Computed values

ωB97X-D3(BJ) run on gas-phase insertion TaH3Cp2 + GeH2 → TaH2(GeH3)Cp2 finished: distance between the Ta and H atoms of the reacting bond in the first reactant = 1.77 angstrom, MBO of the reacting Ta–H bond in reactant 1 = 0.92, Hirshfeld partial charge on the Ta atom of the first reactant = 0.25 e
ωB97X-D3(BJ) run on reactant complex of the gas-phase protolysis TaH3Cp2 + HCl → TaH2Cp2Cl + H2, 2S+1 = 1 finished: tantalum–hydrogen distance for the bond that the reaction cleaves = 1.77 angstrom, Mayer bond order (MBO) of the Ta–H bond cleaved during the reaction = 0.81, hydrogen–chlorine distance for the bond that the reaction cleaves = 1.32 angstrom, Mayer bond order (MBO) of the H–Cl bond cleaved during the reaction = 0.85, distance between the Ta and Cl atoms that become bonded in the reaction = 4.01 angstrom, Ta–Cl Mayer BO (bond made in the reaction) = 0.07
ωB97X-D3(BJ) run on product complex of the gas-phase protolysis TaH2Cp2Cl + HCl → TaHCp2Cl2 + H2, 2S+1 = 1 finished: tantalum–hydrogen distance for the bond that the reaction cleaves = 4.57 angstrom, Mayer bond order (MBO) of the Ta–H bond cleaved during the reaction = 0.00, hydrogen–chlorine distance for the bond that the reaction cleaves = 3.10 angstrom, Mayer bond order (MBO) of the H–Cl bond cleaved during the reaction = 0.00, distance between the Ta and Cl atoms that become bonded in the reaction = 2.46 angstrom, Ta–Cl Mayer BO (bond made in the reaction) = 0.96
ωB97X-D3(BJ) run on gas-phase insertion TaH3Cp2 + SiHCl → TaH2(SiH2Cl)Cp2 finished: distance between the Ta and H atoms of the reacting bond in the first reactant = 1.77 angstrom, MBO of the reacting Ta–H bond in reactant 1 = 0.92, Hirshfeld partial charge on the Ta atom of the first reactant = 0.25 e